We ran PBEsol on cubic ordered Sn<sub>0.75</sub>Ge<sub>0.25</sub>C (P-43m, #215) and found that its formation energy referenced to the P-43m phases of Sn<sub>3</sub>Ge<sub>5</sub> and Sn<sub>3</sub>C<sub>5</sub> is -227.0 meV atom⁻¹.